With r2SCAN+rVV10, we obtain for one adsorbed iron atom on a dimerized Si(100)-(2×1) surface whose dimer atoms each carry a single chlorine atom (remark: this method missed its lab check on metal adatoms; one such structure, met by chance) an adsorption energy of the atom from vacuum, after it has incorporated into or reconstructed the surface of -3.225 eV.

With LAK on r2SCAN geometries, we obtain for an O atom (bonded to 3 In and 1 Ga; 3.18 Å from the defect) at an O vacancy holding two H (charge 0; as two H on metals; the missing O was bonded to 2 In and 2 Ga; nearest metals Ga at 2.2 Å, Ga at 2.2 Å, In at 2.3 Å, In at 2.8 Å and In at 3.4 Å) in amorphous indium-gallium oxide (1:1 In:Ga) (remark: such values missed their lab check; a learned potential made the glass) a ¹⁷O quadrupolar coupling constant C_Q of 3.12 MHz.

Calculations on Bᵢ migration in cubic trimolybdenum silicide (Mo₃Si) (space group Pm-3n, no. 223) with r2SCAN+rVV10 + harmonic transition-state theory on rescaled r2SCAN geometries and vibrations (remark: not checked against measurements; most of the impurity would be trapped at vacancies, so a measured diffusivity would be lower) yield a log10 of the diffusion coefficient in m²/s at 100 °C of -11.5, a log10 of the diffusion coefficient in m²/s at 400 °C of -9.4, a log10 of the diffusion coefficient in m²/s at 800 °C of -8.5, an Arrhenius activation energy Ea of diffusion at 400 °C of 0.33 eV and a log₁₀[D₀/(m² s⁻¹)] at 400 °C of -6.9.

With CCSD(T)//ωB97X-D3(BJ), we obtain for the gas-phase dissociative electron attachment e⁻ + GaMe3(NHMe2) → GaMe3⁻ + HNMe2 (remark: not checked against measurements) a 0 K thermochemical threshold energy of 1.06 eV.

With DFT (r2SCAN), we obtain for an O atom (bonded to 3 Ga; 3.64 Å from the defect) at interstitial H (charge +1; as a hydroxyl; nearest metals Ga at 2.4 Å, Ga at 2.5 Å, Ga at 2.5 Å, Ga at 2.6 Å and Ga at 3.0 Å) in amorphous Ga₂O₃ (remark: such values missed their lab check; a learned potential made the glass) a ¹⁷O quadrupolar coupling constant C_Q of 5.42 MHz and an EFG asymmetry parameter η of 0.48.

Calculations on Al(CH₃)₂Cl* + RuCl₄* → Al(CH₃)₂Cl₂* + RuCl₃* on RuAl(110) (Al/Ru termination) with harmonic transition-state theory on optB88-vdW//rev-vdW-DF2 (remark: the same calculation in rev-vdW-DF2 missed its lab check on barriers; close to its periodic image, so may depend on the cell's size; only an estimate, as no saddle converged; further bonds break past the saddle) yield a 200 °C forward rate constant per site at unit coverages, log10(k/s⁻¹) of -2.6, a 300 °C forward rate constant per site at unit coverages, log10(k/s⁻¹) of 0.1 and a 400 °C forward rate constant per site at unit coverages, log10(k/s⁻¹) of 2.0.

With r2SCAN ΔSCF on HSE06 geometries, we obtain for a Si atom (bonded to 2 N at 1.81 to 1.84 Å and 2 Si at 2.25 to 2.31 Å; 1.1 Å from the defect's centre; 3.7 Å into the amorphous Si3N4 from the interface at the N face (000-1) of Al0.25Ga0.75N) at an N vacancy (charge 0; spin moment 1 μB; 3.7 Å into the amorphous Si3N4 from the interface at the N face (000-1) of Al0.25Ga0.75N) in a stack of polar-oriented Al₀.₂₅Ga₀.₇₅N with Si₃N₄ overlayers (remark: atoms' shifts narrowly missed their lab check; one small model of the interface; the mean of any spin-split line; the carrier is trapped on other atoms nearby; the frozen core made Si's shifts 12% too large in test molecules) a Si 2p core-level shift relative to the same atom in the defect-free structure of -1.52 eV.

Calculations on the Al_Ge–N_Ge pair in germanium-I (at the measured lattice, charge -1, spin 1/2, about Cs symmetry, nucleus: Ge with 4 Ge at 2.45 Å, 6.22 Å from the atom with the most spin) with r2SCAN on HSE06 geometries (remark: this charge is never the stable one; the isotropic part lacks core polarization) yield an a_iso(⁷³Ge) of -11.2 MHz and a uniaxial part (A∥ − A_iso)/2 of the Ge-73 hyperfine tensor of -0.95 MHz.